crystal, space group, case, method, remark, ⁶⁹Ga quadrupolar coupling constant C_Q [MHz], site spin magnetisation (Voronoi-cell integration) [electrons]
wurtzite gallium mononitride, -, "H-Mn pair (Hᵢ–Mn_{Ga}), charge 0, spin 5/2, about C3v symmetry, nucleus: Ga with 4 N at 1.94 to 1.99 Å, 4.46 Å from the atom with the most spin", r²SCAN on HSE06 geometries, -, 9.93, 0.015
beta-Ga2O3, C2/m, "C on O's site next to Sn on Ga's site, charge 0, spin 1/2, on the Ga site with 6 O at a mean 2.00 Å and the O site with 3 Ga at a mean 1.87 Å, about Cs symmetry, nucleus: Ga with 6 O at 1.95 to 2.11 Å, 3.36 Å from the atom with the most spin", r²SCAN on HSE06 geometries, this charge is never the stable one, 12.8, -0.001